DFT results

## Nd2PdPb in Pnma
r²SCAN results
volume: 28.4 Å3/atom

## MnCoAs in F-43m
r²SCANh results
theoretical band gap Eg: 0.00 eV

## Mn4(SeO3)3(TeO3) in Pm, (110) surface plane
r²SCAN+U results
specific surface energy: 0.47 J/m^2

## V4MnFe3 in P-4m2
r²SCAN results
E_form: 0.00 eV per atom

## Co2IrSn in P3m1
r²SCAN results
remark: the magnetic order is undecided
net magnetic moment μ: 0.97 μB per atom

## HfTi2O6 in P42/mnm
r²SCAN results
net magnetic moment μ: 0.00 μB per atom

## V3SnSb2 in P21/m, (20-1) surface
r²SCAN results
specific surface energy: 0.82 J/m^2

## ordered Mn4In0.5Ga0.5 in I4/mmm
r²SCAN results
maximum local magnetic moment: 3.86 μB
magnetic polarization J: 0.02 T
absolute spin polarisation at the Fermi level: 11 %

## HfPtCu in Cmcm
r²SCAN results
volume: 16.4 Å3/atom

## InHfSbS5 in Pnma
r²SCAN+rVV10 results
crystal density: 4.87 g/cc
energy relative to competing phases: 43 meV per atom
cohesive energy: 4.42 eV per atom

## YMoAlC in P21/m
r²SCAN results
E_form: -0.37 eV per atom

## MnFeIr4Al2 in P4/mmm
r²SCAN results
net magnetic moment μ: 1.12 μB per atom